Zr2SiGe (Immm); PET-OMAD-S (machine-learned potential) (remark: without LO-TO splitting); highest phonon wavenumber at q = 0 (without LO–TO splitting): 328 cm-1
Al5InP6 (aluminum indium phosphide) (P31m, #157); DFT-r2SCAN (remark: without LO-TO splitting); highest phonon wavenumber at q = 0 (without LO–TO splitting): 449 cm-1